Calculations on a surface O atom (bonded to H and Si, and to Zr of the adsorbate; level with the adsorbate-free surface's top heavy atom) beside the adsorbed product of the step O-Zr(NEtMe)3* + H2O → O-Zr(NEtMe)2(OH)* + HNEtMe (earlier: Zr(NEtMe)4 binds at O-H and loses NEtMe as HNEtMe) on (101) face of alpha-cristobalite SiO2 carrying 4.9 hydroxyls per square nanometre as single silanols (surface concentration Γ = 0.61 nm⁻²) with HSE06 ΔSCF on r2SCAN+rVV10 geometries (remark: its lab check passed, but had no case like this; the product may have lower forms) yield a binding energy E_b of the oxygen 1s level with respect to the vacuum level of the surface without adsorbates (calibrated to one measured line) of 538.96 eV and an O 1s BE shift from the substrate signal of 1.01 eV.